Computed values

crystal  symmetry  method  result
CaLa5Pt6  Immm  DFT-r2SCAN  volume 23.9 Å3/atom
BBe2ClO3  R-3c  r2SCAN shifted to the HSE06 gap  direct-transition absorption onset at α = 1 × 10⁴ cm⁻¹ 7.52 eV; computed E_onset − Eg 0.11 eV; direct-transition absorption onset at α = 10 × 10⁴ cm⁻¹ 8.39 eV; α_dir(589 nm) 0.00 per μm; ideal PCE at 0.5 μm absorber thickness (direct transitions only) 0.0 %
Ru4YZr  F-43m  DFT-r2SCAN  mean Bader effective charge QB of Y 1.62 e; mean Bader effective charge QB of Zr 1.57 e; mean Bader effective charge QB of Ru -0.80 e
As2BaLaPt2  P-3m1  DFT-r2SCAN  computed SOC-corrected band gap 0.00 eV
Au6BiGa  P4/mmm  DFT-r2SCAN  interband imaginary permittivity ε″ at 3 eV 11; interband imaginary permittivity ε″ at 5 eV 4.8
B3Ni6Pt  P21/m  DFT-r2SCAN  interband imaginary permittivity ε″ at 3 eV 12; interband imaginary permittivity ε″ at 5 eV 9.5
La4Bi2N2S  C2/m  r2SCAN+rVV10  CIE L* 64; CIELAB a* -2; color parameter b* -4; C* 5
As2Fr3O8Y  P-3m1  DFT-r2SCAN  volume 19.7 Å3/atom
Cu3MnNaSe4  P-43m  r2SCAN + SOC  μ₀M_spin 0.18 T
C30H40S8  P-1  r2SCAN+rVV10  closest C–H contact distance 1.08 Å; C–C nearest-neighbor distance 1.35 Å; closest C–S contact distance 1.72 Å
C2H8Cl6CuNZr  P21/c  r2SCAN+rVV10 shifted to the HSE06 gap  direct-transition absorption onset at α = 1 × 10⁴ cm⁻¹ 3.66 eV; computed E_onset − Eg 0.00 eV; direct-transition absorption onset at α = 10 × 10⁴ cm⁻¹ 3.78 eV; α_dir(589 nm) 0.00 per μm; ideal PCE at 0.5 μm absorber thickness (direct transitions only) 0.7 %
CrLi3O4  P212121  r2SCAN+U  site-projected magnetic moment of Cr 0.80 μB